Computed values

According to DFT (r2SCAN), NY₃Zn [Cmcm] has a mean Bader basin volume (Y) of 18.5 Å³, a mean Bader basin volume (Zn) of 34.7 Å³ and a mean Bader basin volume (N) of 16.9 Å³.
At the r2SCAN+U level, CsF₆MoZn [Imma] shows a mean Bader basin volume (Cs) of 38.8 Å³, a mean Bader basin volume (Zn) of 8.4 Å³, a mean Bader basin volume (Mo) of 12.9 Å³ and a mean Bader basin volume (F) of 15.1 Å³.
At the DFT (r2SCAN) level, Li4PaSe4 [C2/m] shows a mean Bader basin volume (Li) of 4.0 Å³, a mean Bader basin volume (Pa) of 21.2 Å³ and a mean Bader basin volume (Se) of 44.5 Å³.
At the r2SCAN+U level, ClFeMoO₄ [P4/nmm] shows a mean Bader basin volume (Fe) of 8.5 Å³, a mean Bader basin volume (Mo) of 10.7 Å³, a mean Bader basin volume (O) of 17.0 Å³ and a mean Bader basin volume (Cl) of 31.4 Å³.
At the DFT (r2SCAN) level, Al₃C₃Hf₄Ti₂ [C2/c] shows a mean Bader basin volume (Hf) of 14.1 Å³, a mean Bader basin volume (Ti) of 10.1 Å³, a mean Bader basin volume (Al) of 23.4 Å³ and a mean Bader basin volume (C) of 13.5 Å³.
According to DFT (r2SCAN), BaCuIn₄ [Cmcm] has a mean Bader basin volume (Ba) of 26.9 Å³, a mean Bader basin volume (Cu) of 18.0 Å³ and a mean Bader basin volume (In) of 27.3 Å³.
According to DFT (r2SCAN), Ca₂Cu₃Ge₄Mn [P4̄m2] has a mean Bader basin volume (Ca) of 13.6 Å³, a mean Bader basin volume (Mn) of 14.2 Å³, a mean Bader basin volume (Cu) of 16.0 Å³ and a mean Bader basin volume (Ge) of 21.7 Å³.
At the DFT (r2SCAN) level, B₂Li₂Se₅ [C2/c] shows a mean Bader basin volume (Li) of 3.9 Å³, a mean Bader basin volume (B) of 6.7 Å³ and a mean Bader basin volume (Se) of 29.2 Å³.
According to DFT (r2SCAN), O₃Rh₂ [Pbcn] has a mean Bader basin volume (Rh) of 11.7 Å³ and a mean Bader basin volume (O) of 9.1 Å³.
According to DFT (r2SCAN), AlF₆RbSr [Imma] has a mean Bader basin volume (Rb) of 27.1 Å³, a mean Bader basin volume (Sr) of 16.6 Å³, a mean Bader basin volume (Al) of 3.0 Å³ and a mean Bader basin volume (F) of 15.7 Å³.
According to DFT (r2SCAN), Ca2NiPt4Sn3 [P-4m2] has a mean Bader basin volume (Ca) of 13.8 Å³, a mean Bader basin volume (Ni) of 14.6 Å³, a mean Bader basin volume (Pt) of 25.1 Å³ and a mean Bader basin volume (Sn) of 20.5 Å³.
According to DFT (r2SCAN), Ca₆RhSr [C2/c] has a mean Bader basin volume (Sr) of 44.1 Å³, a mean Bader basin volume (Ca) of 34.1 Å³ and a mean Bader basin volume (Rh) of 73.2 Å³.
According to DFT (r2SCAN), Ba₂CuPd₂ [Immm] has a mean Bader basin volume (Ba) of 27.3 Å³, a mean Bader basin volume (Pd) of 25.8 Å³ and a mean Bader basin volume (Cu) of 21.5 Å³.
At the DFT (r2SCAN) level, Be₂P₂Ra [I4/mmm] shows a mean Bader basin volume (Ra) of 27.7 Å³, a mean Bader basin volume (Be) of 2.4 Å³ and a mean Bader basin volume (P) of 31.0 Å³.
According to r2SCAN+rVV10, Ba5Ga4Se10 [Fmm2] has a mean Bader basin volume (Ba) of 27.0 Å³, a mean Bader basin volume (Ga) of 15.1 Å³ and a mean Bader basin volume (Se) of 34.2 Å³.
According to DFT (r2SCAN), Ag₂CoS₆Ti₂ [C2/m] has a mean Bader basin volume (Ag) of 25.4 Å³, a mean Bader basin volume (Co) of 9.2 Å³, a mean Bader basin volume (Ti) of 9.1 Å³ and a mean Bader basin volume (S) of 23.6 Å³.
At the DFT (r2SCAN) level, BiF₄Na [P4/mmm] shows a mean Bader basin volume (Na) of 8.3 Å³, a mean Bader basin volume (Bi) of 16.4 Å³ and a mean Bader basin volume (F) of 15.0 Å³.
At the r2SCAN+U level, BaNi(PO4)2 [C2/m] shows a mean Bader basin volume (Ba) of 24.5 Å³, a mean Bader basin volume (Ni) of 6.5 Å³, a mean Bader basin volume (P) of 2.9 Å³ and a mean Bader basin volume (O) of 14.3 Å³.
According to DFT (r2SCAN), Ca₂In₃MgPt₂ [Cm] has a mean Bader basin volume (Ca) of 14.5 Å³, a mean Bader basin volume (Mg) of 8.0 Å³, a mean Bader basin volume (Pt) of 31.9 Å³ and a mean Bader basin volume (In) of 26.6 Å³.
According to r2SCAN+rVV10, NdS₂Tl [R3̄m] has a mean Bader basin volume (Tl) of 30.4 Å³, a mean Bader basin volume (Nd) of 19.2 Å³ and a mean Bader basin volume (S) of 30.5 Å³.
At the DFT (r2SCAN) level, B₃Mg₃Pt₄ [I4̄3d] shows a mean Bader basin volume (Mg) of 4.9 Å³, a mean Bader basin volume (Pt) of 21.8 Å³ and a mean Bader basin volume (B) of 9.0 Å³.
According to r2SCAN+rVV10, DyPS₃Se [P1̄] has a mean Bader basin volume (Dy) of 16.0 Å³, a mean Bader basin volume (P) of 11.0 Å³, a mean Bader basin volume (Se) of 32.1 Å³ and a mean Bader basin volume (S) of 29.2 Å³.
According to r2SCAN+rVV10, La₄N₂Se₃ [C2/m] has a mean Bader basin volume (La) of 22.1 Å³, a mean Bader basin volume (N) of 16.6 Å³ and a mean Bader basin volume (Se) of 35.8 Å³.
At the DFT (r2SCAN) level, SrIn6Ga2 [P4/mmm] shows a mean Bader basin volume (Sr) of 21.1 Å³, a mean Bader basin volume (In) of 26.4 Å³ and a mean Bader basin volume (Ga) of 25.4 Å³.